IrAl3 (#63), (001) face, 12.7-Å-thick slab by r²SCAN+rVV10 → electron work function 4.4 eV
Sc2ZrAl6 (#191), (10-10) face, 19.9-Å-thick slab by SG4 → electron work function 4.3 eV
ZrWSi (Pnma), (100) surface, 10.4 Å film by LDA → electron work function 3.5 eV
BaMg3La2 (#123), (110) face, 11.3-Å-thick slab by BEEF-vdW → electron work function 3.0 eV
V2RhC (#160), (11-20) face, 4.3-Å-thick slab by r2SCAN → electron work function 4.2 eV
Nb8Ir (#69), (010) face, 9.7-Å-thick slab by r²SCAN+SOC → electron work function 3.9 eV
Sc3Ru2Ir, (10-10) film, about 8 Å thick ({211} on the underlying cubic axes) by MS-PBEl → electron work function 3.6 eV
TiMoReS6, neutral point defect Mo_S (next to 2 Mo and 1 Ti) in a sheet, 27 atoms/cell by r2SCAN (remark: doubtful) → electron work function 5.0 eV
CaLa4N4 (I4/m), (101) surface, 8.9 Å film by v2-sregTM → electron work function 2.5 eV
Sc3Ru2NiSn3 (#189), (10-10) face, 6.4-Å-thick slab by PBEsol → electron work function 3.8 eV
Sr2In3Bi2 (#12), (110) face, 9.5-Å-thick slab by optB88-vdW → electron work function 3.0 eV
Ca2MgPd2 (#71), (100) face, 8.6-Å-thick slab by PBEsol → electron work function 3.3 eV